Simulation summary

r2SCAN shifted to the HSE06 gap predicts that BaCuO2Br [Cmcm, orthorhombic] has an absorption threshold for vertical transitions at α = 1 μm⁻¹ of 2.91 eV, a computed offset of the absorption onset above the band gap of 0.27 eV, an absorption threshold for vertical transitions at α = 10 μm⁻¹ of 3.88 eV, a 589 nm absorption coefficient due to k-conserving transitions of 0.00 per μm and an ideal solar cell efficiency η (thickness L = 0.5 μm, direct absorption) of 4.5 %.

r2SCAN shifted to the HSE06 gap gives KPuO2(AsO4) [P-1, triclinic] an absorption threshold for vertical transitions at α = 1 μm⁻¹ of 3.49 eV, a computed offset of the absorption onset above the band gap of 0.10 eV, an absorption threshold for vertical transitions at α = 10 μm⁻¹ of 4.25 eV, a 589 nm absorption coefficient due to k-conserving transitions of 0.00 per μm and an ideal solar cell efficiency η (thickness L = 0.5 μm, direct absorption) of 1.0 %.

r2SCAN shifted to the HSE06 gap gives BaZnSiO4 [Cm] an absorption threshold for vertical transitions at α = 1 μm⁻¹ of 6.00 eV, a computed offset of the absorption onset above the band gap of 0.57 eV, an absorption threshold for vertical transitions at α = 10 μm⁻¹ of 6.88 eV, a 589 nm absorption coefficient due to k-conserving transitions of 0.00 per μm and an ideal solar cell efficiency η (thickness L = 0.5 μm, direct absorption) of 0.0 %.

r2SCAN shifted to the HSE06 gap predicts that barium vanadium oxide (BaV2O6) [P2_1/c, monoclinic] has an absorption threshold for vertical transitions at α = 1 μm⁻¹ of 3.63 eV, a computed offset of the absorption onset above the band gap of 0.01 eV, an absorption threshold for vertical transitions at α = 10 μm⁻¹ of 3.86 eV, a 589 nm absorption coefficient due to k-conserving transitions of 0.00 per μm and an ideal solar cell efficiency η (thickness L = 0.5 μm, direct absorption) of 0.8 %.

r2SCAN shifted to the HSE06 gap predicts that rhodium fluoride (RhF3) [Pnma, orthorhombic] has an absorption threshold for vertical transitions at α = 1 μm⁻¹ of 3.13 eV, a computed offset of the absorption onset above the band gap of 0.14 eV, an absorption threshold for vertical transitions at α = 10 μm⁻¹ of 3.56 eV, a 589 nm absorption coefficient due to k-conserving transitions of 0.00 per μm and an ideal solar cell efficiency η (thickness L = 0.5 μm, direct absorption) of 3.1 %.

r2SCAN+rVV10 shifted to the HSE06 gap gives Ba4Ge3S9Cl2 [P6_3, hexagonal] an absorption threshold for vertical transitions at α = 1 μm⁻¹ of 3.86 eV, a computed offset of the absorption onset above the band gap of 0.08 eV, an absorption threshold for vertical transitions at α = 10 μm⁻¹ of 4.16 eV, a 589 nm absorption coefficient due to k-conserving transitions of 0.00 per μm and an ideal solar cell efficiency η (thickness L = 0.5 μm, direct absorption) of 0.2 %.

r2SCAN shifted to the HSE06 gap predicts that Rb2MgH4 [Pnma] has an absorption threshold for vertical transitions at α = 1 μm⁻¹ of 5.15 eV, a computed offset of the absorption onset above the band gap of 0.18 eV, an absorption threshold for vertical transitions at α = 10 μm⁻¹ of 5.39 eV, a 589 nm absorption coefficient due to k-conserving transitions of 0.00 per μm and an ideal solar cell efficiency η (thickness L = 0.5 μm, direct absorption) of 0.0 %.

r2SCAN shifted to the HSE06 gap gives Bi2Ga2Al2O9 [Pbam] an absorption threshold for vertical transitions at α = 1 μm⁻¹ of 4.91 eV, a computed offset of the absorption onset above the band gap of 0.58 eV, an absorption threshold for vertical transitions at α = 10 μm⁻¹ of 5.44 eV, a 589 nm absorption coefficient due to k-conserving transitions of 0.00 per μm and an ideal solar cell efficiency η (thickness L = 0.5 μm, direct absorption) of 0.0 %.

r2SCAN shifted to the HSE06 gap gives gadolinium hafnium oxide (Gd2HfO5) [Cmcm, orthorhombic] an absorption threshold for vertical transitions at α = 1 μm⁻¹ of 5.78 eV, a computed offset of the absorption onset above the band gap of 0.35 eV, an absorption threshold for vertical transitions at α = 10 μm⁻¹ of 6.39 eV, a 589 nm absorption coefficient due to k-conserving transitions of 0.00 per μm and an ideal solar cell efficiency η (thickness L = 0.5 μm, direct absorption) of 0.0 %.

r2SCAN+rVV10 shifted to the HSE06 gap predicts that C32H24N2O2 [P-1] has an absorption threshold for vertical transitions at α = 1 μm⁻¹ of 3.24 eV, a computed offset of the absorption onset above the band gap of 0.02 eV, an absorption threshold for vertical transitions at α = 10 μm⁻¹ of 3.26 eV, a 589 nm absorption coefficient due to k-conserving transitions of 0.00 per μm and an ideal solar cell efficiency η (thickness L = 0.5 μm, direct absorption) of 2.6 %.

r2SCAN shifted to the HSE06 gap gives LaSiF7 [P2_1/c, monoclinic] an absorption threshold for vertical transitions at α = 1 μm⁻¹ of 9.91 eV, a computed offset of the absorption onset above the band gap of 0.01 eV, an absorption threshold for vertical transitions at α = 10 μm⁻¹ of 10.06 eV, a 589 nm absorption coefficient due to k-conserving transitions of 0.00 per μm and an ideal solar cell efficiency η (thickness L = 0.5 μm, direct absorption) of 0.0 %.

r2SCAN+rVV10 shifted to the HSE06 gap predicts that lithium calcium iodide (LiCaI3) [P2_1/m, monoclinic] has an absorption threshold for vertical transitions at α = 1 μm⁻¹ of 5.35 eV, a computed offset of the absorption onset above the band gap of 0.58 eV, an absorption threshold for vertical transitions at α = 10 μm⁻¹ of 5.60 eV, a 589 nm absorption coefficient due to k-conserving transitions of 0.00 per μm and an ideal solar cell efficiency η (thickness L = 0.5 μm, direct absorption) of 0.0 %.

r2SCAN shifted to the HSE06 gap gives bismuth zinc fluoride (BiZnF5) [C2/c, monoclinic] an absorption threshold for vertical transitions at α = 1 μm⁻¹ of 6.36 eV, a computed offset of the absorption onset above the band gap of 0.72 eV, an absorption threshold for vertical transitions at α = 10 μm⁻¹ of 6.54 eV, a 589 nm absorption coefficient due to k-conserving transitions of 0.00 per μm and an ideal solar cell efficiency η (thickness L = 0.5 μm, direct absorption) of 0.0 %.

r2SCAN+rVV10 shifted to the HSE06 gap predicts that rubidium indium thorium bromide (RbInThBr6) [P-31c, trigonal] has an absorption threshold for vertical transitions at α = 1 μm⁻¹ of 4.41 eV, a computed offset of the absorption onset above the band gap of 0.01 eV, an absorption threshold for vertical transitions at α = 10 μm⁻¹ of 4.56 eV, a 589 nm absorption coefficient due to k-conserving transitions of 0.00 per μm and an ideal solar cell efficiency η (thickness L = 0.5 μm, direct absorption) of 0.0 %.

r2SCAN+rVV10 shifted to the HSE06 gap gives C9H4N3OSTl [P21/c] an absorption threshold for vertical transitions at α = 1 μm⁻¹ of 3.17 eV, a computed offset of the absorption onset above the band gap of 0.29 eV, an absorption threshold for vertical transitions at α = 10 μm⁻¹ of 3.52 eV, a 589 nm absorption coefficient due to k-conserving transitions of 0.00 per μm and an ideal solar cell efficiency η (thickness L = 0.5 μm, direct absorption) of 2.4 %.

r2SCAN+rVV10 shifted to the HSE06 gap predicts that RbCaPS4 [P2_1/m, monoclinic] has an absorption threshold for vertical transitions at α = 1 μm⁻¹ of 4.20 eV, a computed offset of the absorption onset above the band gap of 0.43 eV, an absorption threshold for vertical transitions at α = 10 μm⁻¹ of 4.66 eV, a 589 nm absorption coefficient due to k-conserving transitions of 0.00 per μm and an ideal solar cell efficiency η (thickness L = 0.5 μm, direct absorption) of 0.0 %.

r2SCAN+U+rVV10 shifted to the HSE06 gap predicts that potassium lead manganese chloride (KPbMnCl5) [C2/c, monoclinic] has an absorption threshold for vertical transitions at α = 1 μm⁻¹ of 4.85 eV, a computed offset of the absorption onset above the band gap of 0.09 eV, an absorption threshold for vertical transitions at α = 10 μm⁻¹ of 5.08 eV, a 589 nm absorption coefficient due to k-conserving transitions of 0.00 per μm and an ideal solar cell efficiency η (thickness L = 0.5 μm, direct absorption) of 0.0 %.

r2SCAN shifted to the HSE06 gap gives potassium scandium tin oxide (K2Sc2SnO6) [C2/m, monoclinic] an absorption threshold for vertical transitions at α = 1 μm⁻¹ of 5.52 eV, a computed offset of the absorption onset above the band gap of 0.20 eV, an absorption threshold for vertical transitions at α = 10 μm⁻¹ of 5.85 eV, a 589 nm absorption coefficient due to k-conserving transitions of 0.00 per μm and an ideal solar cell efficiency η (thickness L = 0.5 μm, direct absorption) of 0.0 %.

r2SCAN shifted to the HSE06 gap gives francium silver fluoride (Fr3Ag2F9) [P-3m1, trigonal] an absorption threshold for vertical transitions at α = 1 μm⁻¹ of 2.92 eV, a computed offset of the absorption onset above the band gap of 0.01 eV, an absorption threshold for vertical transitions at α = 10 μm⁻¹ of 2.92 eV, a 589 nm absorption coefficient due to k-conserving transitions of 0.00 per μm and an ideal solar cell efficiency η (thickness L = 0.5 μm, direct absorption) of 5.6 %.

r2SCAN shifted to the HSE06 gap predicts that TlAu(IO3)4 [C2, monoclinic] has an absorption threshold for vertical transitions at α = 1 μm⁻¹ of 3.37 eV, a computed offset of the absorption onset above the band gap of 0.21 eV, an absorption threshold for vertical transitions at α = 10 μm⁻¹ of 3.85 eV, a 589 nm absorption coefficient due to k-conserving transitions of 0.00 per μm and an ideal solar cell efficiency η (thickness L = 0.5 μm, direct absorption) of 1.7 %.

r2SCAN+rVV10 shifted to the HSE06 gap predicts that C4H10Cl2S2Zn [P2_1/c, monoclinic] has an absorption threshold for vertical transitions at α = 1 μm⁻¹ of 6.10 eV, a computed offset of the absorption onset above the band gap of 0.04 eV, an absorption threshold for vertical transitions at α = 10 μm⁻¹ of 6.50 eV, a 589 nm absorption coefficient due to k-conserving transitions of 0.00 per μm and an ideal solar cell efficiency η (thickness L = 0.5 μm, direct absorption) of 0.0 %.

r2SCAN shifted to the HSE06 gap gives KRhGeO4 [Imma, orthorhombic] an absorption threshold for vertical transitions at α = 1 μm⁻¹ of 3.27 eV, a computed offset of the absorption onset above the band gap of 0.11 eV, an absorption threshold for vertical transitions at α = 10 μm⁻¹ of 3.70 eV, a 589 nm absorption coefficient due to k-conserving transitions of 0.00 per μm and an ideal solar cell efficiency η (thickness L = 0.5 μm, direct absorption) of 2.3 %.

r2SCAN shifted to the HSE06 gap predicts that Rb3MnH5 [I4/mcm] has an absorption threshold for vertical transitions at α = 1 μm⁻¹ of 4.02 eV, a computed offset of the absorption onset above the band gap of 0.18 eV, an absorption threshold for vertical transitions at α = 10 μm⁻¹ of 4.22 eV, a 589 nm absorption coefficient due to k-conserving transitions of 0.00 per μm and an ideal solar cell efficiency η (thickness L = 0.5 μm, direct absorption) of 0.1 %.

r2SCAN shifted to the HSE06 gap gives Zn2ScSbO6 [R3, rhombohedral] an absorption threshold for vertical transitions at α = 1 μm⁻¹ of 5.03 eV, a computed offset of the absorption onset above the band gap of 0.51 eV, an absorption threshold for vertical transitions at α = 10 μm⁻¹ of 5.60 eV, a 589 nm absorption coefficient due to k-conserving transitions of 0.00 per μm and an ideal solar cell efficiency η (thickness L = 0.5 μm, direct absorption) of 0.0 %.